Computed values

| formula | space group | case | method | remark | result | lab value |
|---|---|---|---|---|---|---|
| trigonal B2AlAsSb2 | P3m1 | Sb-site Sn (SnSb) (4-fold site), 1 out of 8 | PBEsol | - | ΔE_sub 0.4 eV | - |
| (110)-oriented tetragonal IrPt3 surface | P4/mmm | 4.0 Å thin film | PBE | - | vacuum work function 5.7 eV | - |
| (001)-oriented diamond cubic Si surface | - | H-terminated 14.9 Å slab | HSE06@PBE | - | ionization potential 5.2 eV | - |
| hexagonal NbSiC2 | P63mc | Nb-site Sc (ScNb), 1 out of 8 | PET-MAD-S 1.6 (machine-learned potential) | - | ΔE_sub -0.8 eV | - |
| silver subfluoride (Ag2F) | P-3m1 | - | LDA | - | density of states N(E) averaged over approximately EF ± 0.4 eV 0.121 states/eV per atom | - |
| rhombohedral W4Mo | R-3m | - | PBEsol | - | density of states N(E) averaged over approximately EF ± 0.4 eV 0.513 states/eV per atom | - |
| trigonal SnGe5Si2 | P3m1 | neutral Ge vacancy (VGe) (site 2 of 5), pure-element reservoirs, 32-atom supercell | LDA | doubtful: it includes the strain energy of another functional's geometry | E_form 2.6 eV | - |
| (010)-oriented monoclinic Sc2In3AlN6 surface | C2/m | 14.4 Å thin film | PBEsol | - | γ_surf 1.9 J/m2 | - |
| arsenopyrite FeAsS | - | - | PBE | - | calculated minimum vertical band gap 0.979 eV | band gap = 0.78 eV |
| tetragonal LaRhSi3 | I4mm | neutral interstitial Si (Si_i), periodic cell with 25 atoms | r2SCAN | - | greatest distance moved by any host atom 1.051 Å | - |
| (110)-oriented diamond-cubic Ge surface | Fd-3m | H-terminated 10.0 Å slab | MACE-MPA-0 (machine-learned potential) | - | surface energy γ relative to the bulk crystal and gas-phase H2 0.346 J/m2 | - |
| (010)-oriented orthorhombic In2AlPAs2 surface | Imm2 | 18.7 Å thin film | MACE-MPA-0 (machine-learned potential) | - | γ_surf 0.5 J/m2 | - |
| orthorhombic YScAlInN4 | Pmm2 | - | PBEsol | - | Al–neighbour distance averaged over the 6 closest atoms 2.181 Å | - |
| monoclinic YNbO4 | P2/c | O-site N (NO) (4-fold site), dopant: N, 12.5% | PBEsol | - | net spin magnetization integrated over the cell 1 μ_B; max. atomic spin moment ms 0.466 μ_B | - |
| (0001)-oriented rhombohedral AlGaO3 surface | R-3 | 8.8 Å thin film | PBEsol | - | γ_surf 1.1 J/m2 | - |
| (11-20)-oriented trigonal HgZnS2 surface | P3m1 | 5.9 Å thin film | PBEsol | - | ionization potential 6.0 eV | - |
| orthorhombic SiGe | Iba2 | - | PBEsol | doubtful: it includes the strain energy of another functional's geometry | enthalpy of mixing ΔH_mix with respect to pure Ia-3 silicon and Ia-3 germanium 21.15 meV/atom | - |
| (0001)-oriented ilmenite-type ZnSnO3 surface | - | 9.5 Å thin film | PBE | - | ionization potential 6.9 eV | - |
| monoclinic MnFe2Pd2Ni7 | Pm | - | PBE | - | formation energy from the elements -0.1 eV/atom | - |
| AlIn3 | Pm-3m | - | PBE | - | cell volume per atom 25 Å^3/atom | - |
| tetragonal LaGe2NbO8 | I-4m2 | - | r2SCAN | doubtful | average electron effective mass 2.75 m0 | - |
| Al2Cu | - | slab model of the (110) surface, approx. thickness 8 Å, In instead of the outermost Al | PBEsol | doubtful | density of states N(E) averaged over approximately EF ± 0.2 eV 0.435 states/eV per atom | - |
| TaVO5 | Pnma | Zr substituting for Ta, 1 in 4 | HSE06 | doubtful | net spin magnetization integrated over the cell 0.995 μ_B | - |
| orthorhombic Ta2Nb2C3N | Cmm2 | - | PET-OMAD-S (machine-learned potential) | - | Hill shear modulus 137.9 GPa; VRH Young's modulus 354.6 GPa; maximum zone-centre phonon frequency ω_max of the modelled cell 577.8 cm^-1; alloy formation enthalpy from the Pmm2 parent compounds TaNbN2 and TaNbC2 -23.90 meV/atom | - |
| orthorhombic W2ReO9 | Cmmm | - | PBEsol | - | density of states N(E) averaged over approximately EF ± 0.4 eV 0.137 states/eV per atom | - |
| GeSSe | - | Ge-site Ta (TaGe) (next to 2 S and 4 Se) in a sheet, 1 out of 16 | PBEsol | - | vacuum work function 5.7 eV | - |
| (110)-oriented tetragonal GeSiO4 surface | I41md | 8.6 Å thin film | PBE+D3 | - | calculated minimum vertical band gap 2.956 eV | - |
| hexagonal BN | P-6m2 | - | LDA | doubtful: it includes the strain energy of another functional's geometry | formation energy from the elements -1.5 eV/atom | BN (hexagonal (graphite-like), P63/mmc): formation enthalpy = -254 kJ/mol |
| (0001)-oriented β-Si3N4 surface | - | 4.4 Å thin film | PBEsol | - | CBM depth below vacuum 4.8 eV | Si3N4 (amorphous): electron affinity = 2.1 eV |
| (11-20)-oriented rhombohedral NaLuS2 surface | R-3m | 5.8 Å thin film | PBEsol | - | ionization potential 4.6 eV | - |
| rhombohedral ScAlO3 | R3c | Sc-site Ti (TiSc), 1 out of 8 | PBEsol | - | unit-cell parameter a 5.059 Å; cell parameter along the c axis 13.17 Å; average bond length at the dopant site (6 nearest neighbors) 2.069 Å; ΔV/V (per-atom volumes) -0.225 % | - |
| (010)-oriented orthorhombic IrCu3Al5 surface | Imm2 | 19.5 Å thin film | PBE | doubtful: it includes the strain energy of another functional's geometry | γ_surf 1.1 J/m2 | - |